Simulation summary

1. hexagonal Nb₄GaC₂P (P6̄m2, No. 187), 4.5 GPa: LDA+SOC density of states within about 0.2 eV of the Fermi level 0.369 states/eV per atom